Simulation summary

HfZrO₄ in No. 7, Sc-F pair (Sc_{Hf}–F_{O}), polar orthorhombic phase, Hf and Zr in alternate (001) planes, charge -1, spin 1/2, on the O site with 2 Hf and 1 Zr at a mean 2.11 Å, about C1 symmetry, nucleus: Zr with 7 O at 2.02 to 2.30 Å, 3.52 Å from the atom with the most spin
functional: DFT-HSE06
remark: hardly checked against measurements for such a metal; much of the isotropic part may be the PAW potential's error; the isotropic part is numerically unsure by about 3 MHz; the orbital term is left out, and may be large; the isotropic part lacks core polarization
⁹¹Zr principal hyperfine coupling constant of smallest magnitude: -6.82 MHz
⁹¹Zr principal hyperfine coupling constant of intermediate magnitude: -8.03 MHz
⁹¹Zr principal hyperfine coupling constant of largest magnitude: -8.84 MHz